SrMgPt (Pnma), r2SCAN structure, axes b < a < c | LAK + Boltzmann transport with a constant mean free path (remark: the same calculation in r2SCAN missed its lab check; the mean Hall coefficient's sign depends on the scattering that is assumed) | low-field ordinary Hall constant at 295 K for a field applied along the a direction (positive if hole-like) -2.12 ×10⁻¹⁰ m³/C | weak-field ordinary Hall coefficient at 295 K with the magnetic field along the b axis 0.887 ×10⁻¹⁰ m³/C | low-field ordinary RH (295 K, H ∥ c) -3.25 ×10⁻¹⁰ m³/C | direction-averaged initial slope dρ_H/dB of the ordinary Hall resistivity at 295 K (negative if electron-like) -1.50 ×10⁻¹⁰ m³/C
triclinic Rh3Ga5 (P-1), r2SCAN structure, axes a < b < c | r2SCAN + Boltzmann transport with a constant relaxation time (remark: this method missed its lab check on Hall coefficients for a constant mean free path; a component's sign depends on the scattering that is assumed) | direction-averaged initial slope dρ_H/dB of the ordinary Hall resistivity at 295 K (negative if electron-like) 24.6 ×10⁻¹⁰ m³/C
orthorhombic AuTe2I (Pmma), r2SCAN structure, axes b < c < a | LAK + Boltzmann transport with a constant mean free path (remark: the same calculation in r2SCAN missed its lab check; without dispersion, so weakly bound layers or chains may lie too far apart; its Fermi surface is small, so slight doping could change this greatly; so anisotropic that a polycrystal's value can lie far from the mean) | low-field ordinary Hall constant at 295 K for a field applied along the a direction (positive if hole-like) 122 ×10⁻¹⁰ m³/C | weak-field ordinary Hall coefficient at 295 K with the magnetic field along the b axis -613 ×10⁻¹⁰ m³/C | low-field ordinary RH (295 K, H ∥ c) -119 ×10⁻¹⁰ m³/C | direction-averaged initial slope dρ_H/dB of the ordinary Hall resistivity at 295 K (negative if electron-like) -203 ×10⁻¹⁰ m³/C
orthorhombic TaOsTe4 (Pmn2_1), r2SCAN structure, axes a < b < c | r2SCAN + Boltzmann transport with a constant mean free path (remark: this method missed its lab check; without dispersion, so weakly bound layers or chains may lie too far apart; so anisotropic that a polycrystal's value can lie far from the mean) | low-field ordinary Hall constant at 295 K for a field applied along the a direction (positive if hole-like) 43.7 ×10⁻¹⁰ m³/C | weak-field ordinary Hall coefficient at 295 K with the magnetic field along the b axis 12.6 ×10⁻¹⁰ m³/C | low-field ordinary RH (295 K, H ∥ c) 5.56 ×10⁻¹⁰ m³/C | direction-averaged initial slope dρ_H/dB of the ordinary Hall resistivity at 295 K (negative if electron-like) 20.6 ×10⁻¹⁰ m³/C
orthorhombic ZrBi2 (Pnnm), r2SCAN structure, axes c < a < b | LAK + Boltzmann transport with a constant mean free path (remark: the same calculation in r2SCAN missed its lab check; without dispersion, so weakly bound layers or chains may lie too far apart; the mean Hall coefficient's sign depends on the scattering that is assumed; so anisotropic that a polycrystal's value can lie far from the mean) | low-field ordinary Hall constant at 295 K for a field applied along the a direction (positive if hole-like) 39.9 ×10⁻¹⁰ m³/C | weak-field ordinary Hall coefficient at 295 K with the magnetic field along the b axis 7.90 ×10⁻¹⁰ m³/C | low-field ordinary RH (295 K, H ∥ c) -14.3 ×10⁻¹⁰ m³/C | direction-averaged initial slope dρ_H/dB of the ordinary Hall resistivity at 295 K (negative if electron-like) 11.2 ×10⁻¹⁰ m³/C
LaAg2 (Imma), r2SCAN structure, axes a < b < c | LAK + Boltzmann transport with a constant relaxation time (remark: the same calculation in r2SCAN missed its lab check on Hall coefficients for a constant mean free path; a component's sign depends on the scattering that is assumed) | low-field ordinary Hall constant at 295 K for a field applied along the a direction (positive if hole-like) -3.00 ×10⁻¹⁰ m³/C | weak-field ordinary Hall coefficient at 295 K with the magnetic field along the b axis 0.293 ×10⁻¹⁰ m³/C | low-field ordinary RH (295 K, H ∥ c) 0.272 ×10⁻¹⁰ m³/C | direction-averaged initial slope dρ_H/dB of the ordinary Hall resistivity at 295 K (negative if electron-like) -0.810 ×10⁻¹⁰ m³/C
L21 LuAu2In | r2SCAN + Boltzmann transport with electron-phonon scattering (remark: this method missed its lab check on Hall coefficients for a constant mean free path; may not be converged; the phonons aren't converged) | ordinary RH (295 K, B → 0) 0.133 ×10⁻¹⁰ m³/C | μ_Hall (T = 295 K, e-ph scattering only) 0.77 cm2/V·s
tetragonal SrCu2Si2 (I4/mmm), r2SCAN structure | PBEsol + Boltzmann transport with a constant relaxation time (remark: the same calculation in r2SCAN missed its lab check on Hall coefficients for a constant mean free path) | low-field ordinary Hall constant at 295 K for a field applied along the a direction (positive if hole-like) 0.830 ×10⁻¹⁰ m³/C | low-field ordinary RH (295 K, H ∥ c) -0.054 ×10⁻¹⁰ m³/C | direction-averaged initial slope dρ_H/dB of the ordinary Hall resistivity at 295 K (negative if electron-like) 0.535 ×10⁻¹⁰ m³/C
hexagonal La3HfBi5 (P6_3/mcm), r2SCAN structure | r2SCAN + Boltzmann transport with a constant relaxation time (remark: this method missed its lab check on Hall coefficients for a constant mean free path; without dispersion, so weakly bound layers or chains may lie too far apart; so anisotropic that a polycrystal's value can lie far from the mean) | low-field ordinary Hall constant at 295 K for a field applied along the a direction (positive if hole-like) 9.94 ×10⁻¹⁰ m³/C | low-field ordinary RH (295 K, H ∥ c) -7.17 ×10⁻¹⁰ m³/C | direction-averaged initial slope dρ_H/dB of the ordinary Hall resistivity at 295 K (negative if electron-like) 4.24 ×10⁻¹⁰ m³/C
orthorhombic Sc3NiC4 (Immm), r2SCAN structure, axes a < b < c | PBEsol + Boltzmann transport with a constant mean free path (remark: the same calculation in r2SCAN missed its lab check; the mean Hall coefficient's sign depends on the scattering that is assumed; so anisotropic that a polycrystal's value can lie far from the mean) | low-field ordinary Hall constant at 295 K for a field applied along the a direction (positive if hole-like) -6.46 ×10⁻¹⁰ m³/C | weak-field ordinary Hall coefficient at 295 K with the magnetic field along the b axis 1.18 ×10⁻¹⁰ m³/C | low-field ordinary RH (295 K, H ∥ c) 3.44 ×10⁻¹⁰ m³/C | direction-averaged initial slope dρ_H/dB of the ordinary Hall resistivity at 295 K (negative if electron-like) -0.613 ×10⁻¹⁰ m³/C
L12 Mg3In (Pm-3m) | RPBE + Boltzmann transport with electron-phonon scattering (remark: the same calculation in r2SCAN missed its lab check on Hall coefficients for a constant mean free path; may not be converged; the functionals disagree on the Hall coefficient's sign) | ordinary RH (295 K, B → 0) -0.147 ×10⁻¹⁰ m³/C | μ_Hall (T = 295 K, e-ph scattering only) 2.4 cm2/V·s
orthorhombic HfCoP (Pnma), r2SCAN structure, axes b < a < c | LAK + Boltzmann transport with a constant relaxation time (remark: the same calculation in r2SCAN missed its lab check on Hall coefficients for a constant mean free path; its Fermi surface is small, so slight doping could change this greatly) | low-field ordinary Hall constant at 295 K for a field applied along the a direction (positive if hole-like) -256 ×10⁻¹⁰ m³/C | weak-field ordinary Hall coefficient at 295 K with the magnetic field along the b axis 15.5 ×10⁻¹⁰ m³/C | low-field ordinary RH (295 K, H ∥ c) 117 ×10⁻¹⁰ m³/C | direction-averaged initial slope dρ_H/dB of the ordinary Hall resistivity at 295 K (negative if electron-like) -41.1 ×10⁻¹⁰ m³/C